Compound; Symmetry; Method; Result
Sr8Ga2Sn; C2/m; r2SCAN; net spin moment (with spin-orbit coupling) 1.89 μB per formula unit
Rb3Ho2YSe6; C2/m; r2SCAN+rVV10; "electron density of states mass 1.3 m_e; effective density of conduction states at 300 K 3.8e+19 per cm³; distance to the next conduction band 0.35 eV; hole mass 0.73 m_e; hole density of states mass 1.4 m_e; effective density of valence states at 300 K 4.3e+19 per cm³"
GdCm(PO4)2; I-4m2; r2SCAN; "hole mass (in the ab plane) 23 m_e; hole mass (along c) 3.7 m_e"
Ca2Cu3Al9; C2/c; r2SCAN; states at the Fermi level 0.38 per eV per atom
PtV2Te6; C2/m; r2SCAN+rVV10; formation energy -0.3 eV/atom
Ba3SrSn2; Ibam; r2SCAN; bulk modulus 20 GPa
åkermanite-type Ba2MnGe2O7; -; r2SCAN+U; "electron mass (in the ab plane) 0.42 m_e; electron mass (along c) 0.46 m_e"
Ag2HgGeTe2Se2; Fmm2; r2SCAN+rVV10; "interband ε2 (0.5 eV) 3.4; interband ε2 (0.75 eV) 4.2; interband ε2 (1 eV) 5.5; interband ε2 (1.25 eV) 5.4; interband ε2 (1.5 eV) 7.4; interband ε2 (2 eV) 7.8"